DFT results

According to DFT (PBEsol), Ge2Si (space group I4/mmm, #139) has an E_form of 0.34 eV per atom.

According to r2SCAN-L, TaNbFe (space group Fmmm) (remark: doubtful: it includes the strain energy of another functional's geometry) has an E_form of -0.04 eV per atom.

At the DFT (r2SCAN) level, Ba2BiPO6 (space group Fm-3m) shows an E_form of -2.35 eV per atom.

At the MS2 level, Pb3Nb2O8 (lead niobium oxide) (space group R-3m, #166) shows an E_form of -1.92 eV per atom.

According to DFT (r2SCAN), CsHg2P (cesium mercury phosphide) (space group I41/amd, #141) has an E_form of 0.08 eV per atom.

According to MS-PBEl, NpBi (space group Fm-3m) has an E_form of 0.35 eV per atom.

According to optPBE-vdW, CdHg2Te3 (cadmium mercury telluride) (space group F222, #22) (remark: doubtful: it includes the strain energy of another functional's geometry) has an E_form of -0.02 eV per atom.

According to DFT (r2SCAN), BiPbAsS5 (space group P-1, #2) has an E_form of -0.35 eV per atom.

At the r2SCAN-L level, Na2PdBr6 (space group R-3) (remark: doubtful: it includes the strain energy of another functional's geometry) shows an E_form of -1.07 eV per atom.

At the PET-OMat-S (machine-learned potential) level, the Co-Cu-Al compound Co2CuAl4 (space group I4/mmm, #139) shows an E_form of -0.07 eV per atom.

According to r2SCAN-L, TaNb2WTe8 (tantalum niobium tungsten telluride) (space group P-6m2, #187) (remark: doubtful: it includes the strain energy of another functional's geometry) has an E_form of -0.36 eV per atom.

At the hybrid DFT (HSE06) level, the Nb-Ta-W compound Nb3Ta2W3 (space group Immm, #71) shows an E_form of -0.04 eV per atom.

At the DFT (PBEsol) level, CaTiGe2O7 (space group C2) shows an E_form of -2.44 eV per atom.

According to RPA@r2SCAN, the Nb-Au compound Nb4Au3 (space group P6/mmm, #191) has an E_form of 0.05 eV per atom.

At the PET-OMat-S (machine-learned potential) level, RhC6N6H3 (space group P-31m) shows an E_form of 0.18 eV per atom.

At the DFT (PBEsol) level, the Zr-Au-In compound Zr2AuIn3 (space group R-3m, #166) shows an E_form of -0.28 eV per atom.

At the OFR2 level, barium manganite (BaMnO3) (space group P-3m1, #164) (remark: not the ground state; doubtful: it includes the strain energy of another functional's geometry) shows an E_form of -2.44 eV per atom.

According to MACE-MPA-0 (machine-learned potential), LaTeO (space group Cmce, #64) has an E_form of -2.50 eV per atom.

According to PET-OMat-S (machine-learned potential), the Sc-Pt-Zn compound Sc3Pt4Zn2 (space group C2/m, #12) has an E_form of -0.98 eV per atom.

According to optB88-vdW, Cu2WSe5 (copper tungsten selenide) (space group C2/m, #12) (remark: doubtful: it includes the strain energy of another functional's geometry) has an E_form of -0.01 eV per atom.

At the DFT (r2SCAN) level, the Pd-Au-Cd compound Pd5AuCd2 (space group I4/mmm, #139) shows an E_form of -0.29 eV per atom.

At the DFT (LDA) level, Ni2HfSi (nickel hafnium silicide) (space group Pmma, #51) (remark: doubtful: it includes the strain energy of another functional's geometry) shows an E_form of -0.63 eV per atom.

According to mBEEF, Cd4Bi2O (cadmium bismuth oxide) (space group I4/mmm, #139) has an E_form of -0.17 eV per atom.

According to DFT (LDA), CuSn (space group P6/mmm) has an E_form of 0.09 eV per atom.

According to RPA@PBEsol, HfMnGaC (hafnium manganese gallium carbide) (space group P-6m2, #187) (spins ferromagnetic) (remark: doubtful: it includes the strain energy of another functional's geometry) has an E_form of -0.38 eV per atom.

According to DFT (LDA), C16H8Te3 (space group P212121, #19) has an E_form of 0.24 eV per atom.

At the DFT (PBEsol) level, Sc2AuGe3 (scandium gold germanide) (space group P3m1, #156) shows an E_form of -0.58 eV per atom.

At the DFT (r2SCAN) level, ordered PbGe0.25Si1.75 (space group P3m1, #156) shows an E_form of 0.34 eV per atom.

According to DFT (LDA), CuHg2GaS4 (copper mercury gallium sulfide) (space group Ama2, #40) (remark: doubtful: it includes the strain energy of another functional's geometry) has an E_form of -0.51 eV per atom.

At the hybrid DFT (HSE06) level, ZrLuNO2 (space group Imma, #74) (remark: doubtful: it includes the strain energy of another functional's geometry) shows an E_form of -2.77 eV per atom.

At the hybrid DFT (HSE06) level, MgLi2GeTe4 (space group I-4, #82) shows an E_form of -0.73 eV per atom.

At the TM level, Ca3Sb2P (space group P-62m, #189) shows an E_form of -0.97 eV per atom.